Simulation summary

r2SCAN meta-GGA predicts that a Ga dangling bond (backed by three N) near the interface of Si3N4 on the polar faces of GaN (0.6 Å into the GaN from interface 1, the Ga face, (0001), of GaN against Si3N4, total charge 0, reaction: Ga-H + H′2 → Ga-H′ + HH′) (remark: one path at one site in one model; the H2 is bound to the site; the end is hardly a minimum; not checked against measurements) has a ΔE of the final state (reference: passivated site alone at q = 0 and free H2) of 1.53 eV.
HISS predicts that an N dangling bond (backed by two Al and one Ga) near the interface of Si3N4 on the polar faces of Al0.25Ga0.75N (0.8 Å into the Al0.25Ga0.75N from interface 2, the N face, (000-1), of Al0.25Ga0.75N against Si3N4, total charge 0, reaction: N-H + H′2 → N-H′ + HH′) (remark: one path at one site in one model; an end point may not be fully relaxed; the path dips below its end; not checked against measurements) has a ΔE of the final state (reference: passivated site alone at q = 0 and free H2) of 0.33 eV.